crystal; space group; system; functional; remark; ω_max(Γ) of the simulation cell [cm-1]
AlBN2; -; free-standing 2D crystal; PBE+D3; -; 1289
NaGaTe2; I-42d; -; r²SCAN; -; 215.4
SnPbPCl; P2/m; -; LDA; -; 266.5
ordered MgTe0.5Se0.5; P-4m2; -; GGA-PBEsol; -; 292.8
SbAs; R3m; -; LDA; -; 201.6
ordered MgSe0.5S0.5; P4/mmm; -; LDA; doubtful; 310.2
ordered InSb0.75As0.25; P-43m; -; PET-OMAD-S (machine-learned potential); -; 193.0
ordered Sc0.25Al0.75N; Pm-3m; -; GGA-PBEsol; -; 701.0